{"formula": "Sn_In point defect close to the interface of amorphous Al2O3 on amorphous In3GaZn2O8", "case": "0.0 Å deep in the a-Al2O3 layer measured from interface 1, bonded to 5 O", "xc": "HISS", "remark": "one site in one model; shallow levels aren't counted", "stable charge q between the valence and conduction band edges of a-In3GaZn2O8 [e]": 1}
{"formula": "a regular Hf atom (as a self-trapping site) near the interface of amorphous HfO2 on amorphous In3GaZn2O8", "case": "4.0 Å into the amorphous HfO2 from interface 2, at a site bonded to 5 O", "xc": "TASK", "remark": "one site in one model; shallow levels aren't counted", "stable charge q between the valence and conduction band edges of a-In3GaZn2O8 [e]": 0.00}